Calculations on In4GaP4Sb (Imm2) with hybrid DFT (HSE06) yield a distance from Sb to its farthest first-shell neighbor of 2.754 Å.